Simulation summary

crystal	symmetry	case	method	cell volume per atom [Å³ per atom]
Rb4SSe	P4/mmm, tetragonal	-0.5% biaxial strain in the (001) plane	GAM	42.6
Mg3CdTe4	P-43m	-	PET-OMat-S+D3(BJ) (machine-learned potential)	33.4